At the r2SCAN + harmonic transition-state theory level, a regular Si-O bond near the interface of SiO2 on the polar faces of Al0.25Ga0.75N (1.6 Å into the amorphous SiO2 from interface 1, the metal face, (0001), of Al0.25Ga0.75N against SiO2, total charge 0, reaction: Si-O + H2O → Si-OH + H-O) (remark: one path at one site in one model; may include a change elsewhere in the stack; only H's modes are counted, with one too many at the saddle; no tunnelling; not checked against measurements) shows a hydrogen-to-deuterium isotope effect on the forward reaction rate at 125 °C of 0.8, a hydrogen-to-deuterium isotope effect on the forward reaction rate at 400 °C of 0.8, a kH/kD for the reverse reaction at 125 °C of 0.9 and a kH/kD for the reverse reaction at 400 °C of 1.0.